Task: estimate the RPBE against the same mixture relaxed again result for RuCaBa<sub>2</sub>Sb<sub>3</sub> (P1) (compare: mixture).
Answer: energy in RPBE above the mixture of its competing phases 73 meV per atom

Task: estimate the RPBE against the same mixture relaxed again result for Li<sub>3</sub>WO<sub>5</sub>H (P-1) (compare: mixture).
Answer: energy in RPBE above the mixture of its competing phases 52 meV per atom

Task: estimate the RPBE against the same mixture relaxed again result for SnBi<sub>2</sub>O<sub>6</sub> (P312) (compare: mixture).
Answer: energy in RPBE above the mixture of its competing phases 46 meV per atom

Task: estimate the RPBE against the same mixture relaxed again result for AlCo<sub>9</sub> (P4/m) (compare: mixture).
Answer: energy in RPBE above the mixture of its competing phases 84 meV per atom

Task: estimate the RPBE against the same mixture relaxed again result for Cs2KLi2I5 (Pnma) (compare: mixture).
Answer: energy in RPBE above the mixture of its competing phases 18 meV per atom